* SrErCuTe3 (space group Cmcm): r2SCAN+rVV10 shifted to the HSE06 gap refractive index at 589 nm for light polarized along a 3.26, n_b(589 nm) 3.27, refractive index n_c at 589 nm 3.29